DFT results

Calculations on Ba2Ge [Fm-3m, no. 225] with PET-OMAD-S (machine-learned potential) yield a formation energy of -0.48 eV per atom.
With GLLB-SC, we obtain for BeMg2Se4Zn [I-42m, no. 121] an electron effective mass of 0.22 electron masses.
Calculations on MgGaP [P4/nmm] with r2SCAN+D4 yield a volume of 19.1 Å³ per atom.
With OFR2, we obtain for BiInO2Sc [I4mm, no. 107] a density of states within about 0.4 eV of the Fermi level of 0.204 states/eV per atom.
With DFT (r2SCAN), we obtain for beta-O7Si2Y2 (remark: without LO-TO splitting) a highest zone-center phonon of 1082 cm⁻¹.
Calculations on Li4Zn4AsP3 [Cm] with MACE-MPA-0+D3(BJ) (machine-learned potential) yield a bulk modulus of 77 GPa.
With PET-OMAD-S (machine-learned potential), we obtain for Ba2O6TeZn [Fm-3m, no. 225] a volume of 13.7 Å³ per atom.
Calculations on Br2La [R3m, no. 160] (+1.2% (0001) biaxial strain) with r2SCAN+D3(BJ) (remark: doubtful: the average over energy may be far from the value at the Fermi level itself, and can even change the other way) yield a density of states within about 0.2 eV of the Fermi level of 1.512 states/eV per atom.
Calculations on GeSbTe3 [R3m] (-2.4% uniaxial strain along [1-100], other dimensions held) with DFT-LDA (remark: without LO-TO splitting) yield a highest zone-center phonon of 191 cm⁻¹.
Calculations on InPd7 [I4/mmm, no. 139] with hybrid DFT (HSE06) yield a formation energy of -0.33 eV per atom.
Calculations on O8Ta2W [Cm, no. 8] with DFT (PBEsol) yield a lowest optical phonon at the zone centre (negative if imaginary) of -160.6 cm⁻¹, a mean electronic relative permittivity of 5.738 and a long-wavelength refractive index (mean over directions) of 2.396.
With DFT (PBEsol), we obtain for AlGaP2 [P-4m2] (3 + 3 superlattice) a mean lattice thermal conductivity at 300 K of 39.52 W/(m K), a lattice thermal conductivity across the c axis at 300 K of 44.91 W/(m K), a lattice thermal conductivity along the c axis at 300 K of 28.73 W/(m K) and a mean lattice thermal conductivity at 300 K with a single isotope of each element of 40.68 W/(m K).
With PET-OMat-S (machine-learned potential), we obtain for Al4Ni [R-3m, no. 166] a lowest optical phonon at the zone centre (negative if imaginary) of 65.79 cm⁻¹.
With PET-OMAD-S+D3(BJ) (machine-learned potential), we obtain for As4Ba3Mg2 [C2/m, no. 12] (at p = 3 GPa) a volume of 25.9 Å³ per atom.
With r2SCAN+rVV10, we obtain for ordered ZnSe0.25S0.5Te0.25 [Pmm2, no. 25] a volume of 22.2 Å³ per atom.
Calculations on AgBC4N2P2 [Cmm2, no. 35] with AM05 (remark: doubtful: it includes the strain energy of another functional's geometry) yield an energy of mixing from AgBC4N4 and AgBC4P4 in the P-43m structure of -31.62 meV/atom.
Calculations on BiF6KRb2 [R3, no. 146] with HISS (remark: doubtful: it includes the strain energy of another functional's geometry) yield an energy of mixing from Rb3BiF6 and K3BiF6 in the R3 structure of 0.968 meV/atom.
Calculations on Sc4Y3N7 [R3m] with PET-OMat-S (machine-learned potential) yield a shear modulus (Hill average) of 130.2 GPa, a Young's modulus (Hill average) of 312.4 GPa, an elastic constant C11 of 346.4 GPa, an elastic constant C12 of 92.23 GPa, an elastic constant C13 of 79.26 GPa and an elastic constant C33 of 364.6 GPa.
With DFT (PBEsol), we obtain for Mg2Sc2Au2AgZn [P-4m2] a bulk modulus of 94 GPa.
Calculations on Ti2InS [R3m] with DFT (PBEsol) yield a formation energy of -0.90 eV per atom.
With hybrid DFT (HSE06), we obtain for pyrophanite (MnO3Ti) a formation energy of -2.76 eV per atom. Measurements on MnO3Ti (R-3) find a formation enthalpy of -1355.6 kJ/mol (298 K).
With hybrid DFT (HSE06), we obtain for Co2GaTa [Fm-3m, no. 225] (-3.6% (001) biaxial strain, out-of-plane dimension fixed) (remark: without LO-TO splitting) a highest zone-center phonon of 277 cm⁻¹.
With AM05, we obtain for Mg4LaCd [P4/mmm] (remark: doubtful) a density of states within about 0.2 eV of the Fermi level of 0.495 states/eV per atom.
Calculations on CuNbO3 [C2/m, no. 12] (-2% (001) biaxial strain) with hybrid DFT (HSE06) yield a longest distance from Nb to its first shell of neighbours of 2.270 Å and a strain normal to the (001) plane of 0.752 %.
Calculations on ordered ZnSn0.5Si0.5N2 [I-4, no. 82] with PET-OMAD-S (machine-learned potential) yield a formation energy of -0.48 eV per atom.
With DFT (r2SCAN), we obtain for ordered In0.2Ga0.4Al0.4As [Cm, no. 8] a lowest optical phonon at the zone centre (negative if imaginary) of 57.08 cm⁻¹.
With DFT (PBEsol), we obtain for CuInSe4Si [I-4, no. 82] a volume of 24.4 Å³ per atom.
Calculations on CrHfTi2 [Immm, no. 71] with AM05 (remark: doubtful: it includes the strain energy of another functional's geometry) yield a formation energy of 0.05 eV per atom.
Calculations on CaScTaIr2 [I-4m2] with DFT (r2SCAN) yield a formation energy of -0.69 eV per atom.
Calculations on Au3B2Y [P6/mmm, no. 191] with r2SCAN-L yield a density of states within about 0.2 eV of the Fermi level of 0.546 states/eV per atom.
Calculations on Rh2SiZn [P4/mmm, no. 123] with PBEsol+DMFT yield a largest lasting moment of a d shell in the paramagnet of 0.031 μB, a largest instantaneous moment of a d shell of 1.116 μB and a mass enhancement of the quasiparticles of 1.079.
Calculations on TaHfCN [R3m] with r2SCAN+SOC yield a volume of 11.4 Å³ per atom.